First-principles data

[PET-OMat-S+D3(BJ) (machine-learned potential)] YbBO3 [R-3c], neutral Yb vacancy, 40-atom cell, from the pure elements: energy of formation = 15.0 eV
[PET-MAD-S 1.6 (machine-learned potential)] BaZn2AlSn [I4mm]: lowest zone-center optical phonon frequency (negative if imaginary) = 32.24 cm-1
[DFT-r2SCAN] Ti4InBiN2 [P-6m2], oxygen substituting for nitrogen (O(N)), 1/8 substitution: energy of substitution = -1.1 eV
[DFT-HSE06] AlB2(10-11) surface [P6/mmm], 14.2 Å thick film: theoretical energy band gap = 0.0 eV
[DFT-HSE06] Fe4Al3, film with its surfaces parallel to the (001) planes, roughly 10 Å in thickness, a {100} face of the cubic parent, outermost aluminum substituted with indium: electronic density of states near the Fermi level (within about 0.2 eV) = 0.405 states/eV per atom, spin polarisation of the electronic states near the Fermi level = -12.61 %, largest on-site spin moment = 2.943 μ_B
[PET-OMAD-S (machine-learned potential)] HfZr6N7 [I4/mmm]: elastic stiffness c44 = 97.48 GPa, νH = 0.265
[TM] BaAuSn [Imm2]: electronic density of states near the Fermi level (within about 0.4 eV) = 0.410 states/eV per atom
[r2SCAN+rVV10] NaCr3O8 [C2/m], nitrogen substituting for oxygen (N(O)) (site 3 of 3), 1/24 substitution: net spin magnetic moment per cell = 8 μ_B, largest on-site spin moment = 2.357 μ_B
[DFT-PBEsol] Au2AgZn [R-3m], (10-10) surface, 8.4 Å film: theoretical energy band gap = 0.0 eV
[DFT-r2SCAN] CaPd4Ge2(0 0 1) surface [P42/mnm], 5.8 Å thick film: mean nearest-neighbour distance = 2.545 Å, extent of the slab's atomic coordinates along the surface normal = 3.885 Å, minimum interatomic distance = 2.448 Å
[DFT-PBEsol] BaAuZn2Si [I4mm], indium substituting for zinc (In(Zn)), 1/10 substitution: energy of substitution = 0.0 eV
[DFT-r2SCAN] Y3C2 [P-3m1]: ΔHf = -0.5 eV/atom
[EAM (force field)] MgPdAu6 [I4/mmm]: atomic volume = 17 Å^3/atom
[r2SCAN+rVV10] Ti3CrC4 [R-3m], neutral C vacancy (next to 3 Cr and 3 Ti), 32-atom cell: electronic density of states near the Fermi level (within about 0.4 eV) = 0.334 states/eV per atom, spin polarisation of the electronic states near the Fermi level = 36.10 %, net spin magnetic moment per cell = 6.702 μ_B, largest on-site spin moment = 1.873 μ_B
[r2SCAN+SOC] TiRhAl5 [P4/mmm], Co substituting for Rh, 1 in 4: electronic density of states near the Fermi level (within about 0.4 eV) = 0.368 states/eV per atom
[DFT-PBEsol] La3Zn2 [I4/mmm], gadolinium substituting for lanthanum (Gd(La)) (13-fold site), 1/15 substitution: energy of substitution = 0.0 eV
[DFT (LDA)] Co3Zn(11-20) surface [P-6m2], 7.5 Å thick film (remark: doubtful: it includes the strain energy of another functional's geometry): surface energy γ = 2.9 J/m²
[DFT-PBEsol] Fe2CoNi2(10-11) surface [R-3m], 8.6 Å thick film: work function Φ = 4.7 eV
[DFT-PBEsol] Sr3CaZr4O12 [Pm]: median optical transition energy = 8.025 eV, mixing enthalpy with respect to Pnma SrZrO3 and Pnma CaZrO3 = 6.241 meV atom⁻¹
[SG4] Ni6SiS2(1 0 0) surface [I4mm], 5.2 Å thick film: work function Φ = 4.7 eV
[r2SCAN+D3(BJ)] Hf3TiSe5Te3 [P3m1]: cell parameter a = 3.771 Å, length of lattice vector c = 25.67 Å
[DFT-r2SCAN] PtAg [P4/nmm]: electronic density of states near the Fermi level (within about 0.2 eV) = 0.787 states/eV per atom, ⟨vF⟩ = 4.518 10⁵ m/s
[DFT (LDA)] Hf5Mo5Ge6 [P321], neutral molybdenum-on-hafnium antisite (Mo(Hf)) (8-fold site), pure-element reservoirs, 32-atom supercell (remark: doubtful: it includes the strain energy of another functional's geometry): energy of formation = 1.2 eV
[PET-OMat-S (machine-learned potential)] CaMg8Y3 [P3m1], lanthanum substituting for yttrium (La(Y)) (next to 3 Ca, 12 Mg and 1 Y), 1/9 substitution: energy of substitution = -0.1 eV
[AM05] Mg14NbCu [P-6m2], neutral H interstitial, 48-atom cell, from the pure elements (remark: doubtful: it includes the strain energy of another functional's geometry): energy of formation = -0.3 eV
[GW (G0W0 from PBE)] Li2BrI(0 1 0) surface [Cm], 6.5 Å thick film (remark: doubtful): theoretical energy band gap = 7.4 eV
[SG4] NH4At(1 1 0) surface [P-43m], 9.2 Å thick film (remark: doubtful: it includes the strain energy of another functional's geometry): surface energy γ = 0.1 J/m²
[HISS] TiS2I2, hafnium substituting for titanium (Hf(Ti)) in a sheet, 1/8 substitution: theoretical widest gap in the density of states around EF = 2.185 eV, theoretical energy separation between the highest filled and lowest empty states = 2.185 eV
[DFT-HSE06] Ba2Bi5As [Cm] (remark: doubtful: it includes the strain energy of another functional's geometry): mixing enthalpy with respect to C2/m BaAs3 and C2/m BaBi3 = 35.35 meV atom⁻¹
[v2-sregTM] Au5Ag4In6 [Cm]: electronic density of states near the Fermi level (within about 0.4 eV) = 0.359 states/eV per atom
[DFT-r2SCAN] Pb4SnSe2Te3 [Imm2]: ΔHf = -0.5 eV/atom
[PBEsol+DMFT] SrNi2Si2N [I4/mmm]: maximum long-time d-shell magnetic moment in the paramagnetic phase = 0.047 μ_B, max. instantaneous d moment = 0.974 μ_B